Calculated properties

r2SCAN meta-GGA gives a-Al2O3 with a crystalline Ta3AlN4 overlayer (remark: a learned potential made the glass; this method failed its lab check) an effective work function of 3.774 eV. r2SCAN+rVV10 predicts that NiAl(110)/CuAl2-type Ta2Si(101) has a work of separation of 3.74 J/m², a work of adhesion (at most twice the metal's surface energy) of 3.74 J/m² and a spacing of 1.76 Å.